DFT results

## VCrAl [P3̄m1, trigonal], (112̄1) surface plane
r2SCAN results
surface energy: 2.35 J/m²